Computed values

crystal & symmetry & case & method & remark & result \\
\hline
rhombohedral CuFeSb & #160 & (11-20) surface, 6.1 Å film & DFT (PBEsol) & doubtful: the cells may differ in a second way, such as a distortion that only some of them made, so their differences needn't come from the stated change & total magnetic moment per atom 0.83 μ_B/atom \\
tetragonal YScRuAg & #99 & (110) surface, 4.7 Å film & hybrid DFT (HSE06) & doubtful: it includes the strain energy of another functional's geometry & specific surface energy 1.31 J m-2 \\